Simulation summary

Calculations on an Al atom (bonded to 3 C, and to O of the surface) of intact adsorbed AlMe3 on AlN(10-10) with one OH on each surface Al atom and one H on each surface N atom (surface concentration Γ = 1.08 nm⁻²) with HSE06 ΔSCF on r²SCAN+rVV10 geometries (remark: its lab check passed, but had no case like this; the surface is metastable, as it has a lower form) yield an Al 2p3/2 relative binding energy (substrate line set to zero) of -1.47 eV.